First-principles data

With DFT-PBEsol, we obtain for As3Sb (space group Pm) (at 2 GPa) a longest As bond length in the first coordination shell of 3.181 Å and a ΔV/V of -3.664 %.
Calculations on As1 Ga2 Sb1 (space group Pmc2$_{1}$) (-1% axial strain in the [100] direction) with DFT-PBE yield a longest As bond length in the first coordination shell of 2.520 Å and a mean ε$_{trans}$ of 0.214 %.
Calculations on TaNbAsP (space group Cm) (-1.5% biaxial strain in the (010) plane) with DFT-PBE yield a longest As bond length in the first coordination shell of 2.620 Å and a strain perpendicular to the (010) plane of 1.436 %.
Calculations on As3 Bi1 Ga4 (space group Pmm2) (under biaxial strain of -1.5% in the (001) plane) with DFT-r2SCAN yield a longest As bond length in the first coordination shell of 2.481 Å and a strain perpendicular to the (001) plane of 1.270 %.
Calculations on Al2 As5 In4 Sb1 (space group Cm) (under biaxial strain of -2% in the (100) plane) with DFT-r2SCAN yield a longest As bond length in the first coordination shell of 2.659 Å and a strain perpendicular to the (100) plane of 1.393 %.
With DFT-PBEsol, we obtain for As3 Ga2 In1 (space group Imm2) (under biaxial strain of +1% in the (010) plane) a longest As bond length in the first coordination shell of 2.640 Å and a strain perpendicular to the (010) plane of -0.585 %.
With DFT-PBE, we obtain for LiMnAsO4 (space group Pnma) (+0.5% uniaxial strain along [001]) (remark: not the ground state) a longest As bond length in the first coordination shell of 1.733 Å and a mean ε$_{trans}$ of -0.119 %.
Calculations on Mg3PAs (space group Pmm2) (+3% biaxial strain in the (010) plane) with DFT-PBEsol yield a longest As bond length in the first coordination shell of 2.720 Å and a strain perpendicular to the (010) plane of -1.539 %.
Calculations on As4 In5 P1 (space group Cm) (under biaxial strain of -1.5% in the (001) plane) with DFT-r2SCAN yield a longest As bond length in the first coordination shell of 2.638 Å and a strain perpendicular to the (001) plane of 1.362 %.
Calculations on As2 Ga2 In2 P1 Sb1 (space group Pmm2) (-0.8% axial strain in the [001] direction) with DFT-PBEsol yield a longest As bond length in the first coordination shell of 2.620 Å and a mean ε$_{trans}$ of 0.280 %.
Calculations on InGa3As4 (space group Amm2) (+4.5% biaxial strain in the (001) plane) with DFT-r2SCAN yield a longest As bond length in the first coordination shell of 2.639 Å and a strain perpendicular to the (001) plane of -4.195 %.
With DFT-PBEsol, we obtain for As1 Ga3 Sb2 (space group Imm2) (under biaxial strain of +0.8% in the (001) plane) a longest As bond length in the first coordination shell of 2.523 Å and a strain perpendicular to the (001) plane of -0.783 %.
Calculations on As6 B5 Ga1 (space group Pmm2) with DFT-r2SCAN yield a longest As bond length in the first coordination shell of 2.322 Å.
Calculations on As2 Ga2 In3 Sb3 (space group Cm) (+1.5% axial strain in the [100] direction) with DFT-PBEsol yield a longest As bond length in the first coordination shell of 2.667 Å and a mean ε$_{trans}$ of -0.347 %.
With DFT-PBEsol, we obtain for As1 K1 O2 (space group Pbcm) (under biaxial strain of -1% in the (100) plane) a longest As bond length in the first coordination shell of 1.858 Å and a strain perpendicular to the (100) plane of 0.447 %.
Calculations on As2 F12 K1 Rb1 (space group P-1) with DFT-PBEsol yield a longest As bond length in the first coordination shell of 1.755 Å.